DFT results

transition-state theory on ωB97M-V//r2SCAN+rVV10 run on methyl-terminated amorphous SiO₂ with residual OH (2.8 Si-CH₃ and 1.4 OH per nm²), a model of SiOCH, H2 adsorbed on a full inhibitor layer of methanesulfonic acid (bound by MeSO3H + OH* → CH3SO3* + H2O; 0.7 per nm²), simulation cell cross-section 1.45 nm² (remark: r2SCAN+rVV10 missed its lab check on layers' densities and losses; one patch of a glass that a learned potential made; the slab may have a lower form) finished: Arrhenius E_a for molecular desorption at 250 °C = 0.00 eV, common logarithm of k_des in s⁻¹ for the molecularly adsorbed species leaving intact at 150 °C = 11.9, common logarithm of k_des in s⁻¹ for the molecularly adsorbed species leaving intact at 250 °C = 12.0, common logarithm of k_des in s⁻¹ for the molecularly adsorbed species leaving intact at 350 °C = 11.9, common logarithm of k_des in s⁻¹ for the molecularly adsorbed species leaving intact at 450 °C = 11.9